Simulation summary

According to the RPA on formation and cohesion (on r2SCAN's orbitals), Pd2SnS12 (P-1) has a cohesive energy in the random-phase approximation of 3.04 eV atom⁻¹.
At the the RPA on formation and cohesion (on r2SCAN's orbitals) level, MgSr2Ge2O7 melilite shows a cohesive energy in the random-phase approximation of 5.13 eV atom⁻¹ and a RPA formation energy of -2.68 eV atom⁻¹.
According to the RPA on formation and cohesion (on r2SCAN's orbitals), Zn16NiSc2 (R3m, No. 160) has a cohesive energy in the random-phase approximation of 1.73 eV atom⁻¹ and a RPA formation energy of -0.16 eV atom⁻¹.
According to the RPA on formation and cohesion (on r2SCAN's orbitals), Pd6Te (R-3m, No. 166) has a cohesive energy in the random-phase approximation of 3.54 eV atom⁻¹ and a RPA formation energy of -0.16 eV atom⁻¹.
At the the RPA on formation and cohesion (on r2SCAN's orbitals) level, half-Heusler SnNiZr (F-43m, No. 216) shows a cohesive energy in the random-phase approximation of 5.28 eV atom⁻¹.
According to the RPA on formation and cohesion (on r2SCAN's orbitals), Heusler SnNi2Sc has a cohesive energy in the random-phase approximation of 4.51 eV atom⁻¹.
According to the RPA on formation and cohesion (on r2SCAN's orbitals), MgB2C2 (Pbcn, No. 60) has a cohesive energy in the random-phase approximation of 5.58 eV atom⁻¹ and a RPA formation energy of -0.23 eV atom⁻¹.
According to the RPA on formation and cohesion (on r2SCAN's orbitals), Al4Pt6PdY (P-6m2, No. 187) has a cohesive energy in the random-phase approximation of 5.51 eV atom⁻¹ and a RPA formation energy of -0.99 eV atom⁻¹.
At the the RPA on formation and cohesion (on r2SCAN's orbitals) level, Ti2FeIr (P4/mmm) shows a cohesive energy in the random-phase approximation of 5.78 eV atom⁻¹.
At the the RPA on formation and cohesion (on r2SCAN's orbitals) level, In2Ni (Fm-3m, No. 225) shows a cohesive energy in the random-phase approximation of 3.22 eV atom⁻¹.
At the the RPA on formation and cohesion (on r2SCAN's orbitals) level, Al2SiSe (I-42d) shows a cohesive energy in the random-phase approximation of 3.77 eV atom⁻¹ and a RPA formation energy of -0.45 eV atom⁻¹.
According to the RPA on formation and cohesion (on r2SCAN's orbitals), Sr7Sn(BO3)6 (R-3) has a cohesive energy in the random-phase approximation of 5.87 eV atom⁻¹.
At the the RPA on formation and cohesion (on r2SCAN's orbitals) level, Rh(NO2)3 (P63) shows a cohesive energy in the random-phase approximation of 3.68 eV atom⁻¹ and a RPA formation energy of -0.21 eV atom⁻¹.
According to the RPA on formation and cohesion (on r2SCAN's orbitals), Cu2RuTi2 (I4/mmm, No. 139) has a cohesive energy in the random-phase approximation of 4.78 eV atom⁻¹.
At the the RPA on formation and cohesion (on r2SCAN's orbitals) level, Sc3S4 (C2/m, No. 12) shows a cohesive energy in the random-phase approximation of 5.38 eV atom⁻¹ and a RPA formation energy of -2.13 eV atom⁻¹.
At the the RPA on formation and cohesion (on r2SCAN's orbitals) level, Be5Te3Se2 (I-4m2, No. 119) shows a cohesive energy in the random-phase approximation of 3.46 eV atom⁻¹ and a RPA formation energy of -0.72 eV atom⁻¹.